At the r²SCAN level, Ba3Ag9Zn2 (Immm, #71) shows an unscreened plasma frequency of 3.59 eV, a √⟨v_F²⟩ of 5.98 ×10⁵ m/s, a ρ·λ of 24.3 ×10⁻¹⁶ Ω m², a minimum plasma energy ħω_p of 2.66 eV, a largest intraband plasma frequency of 4.30 eV and a ρ_0λ along the best axis of 17.6 ×10⁻¹⁶ Ω m².
According to r²SCAN, Ba2CaPtO6 (Fm-3m, #225) has an average Bader volume of Ba of 22.9 Å3, an average Bader volume of Ca of 10.5 Å3, an average Bader volume of Pt of 10.8 Å3 and an average Bader volume of O of 13.3 Å3.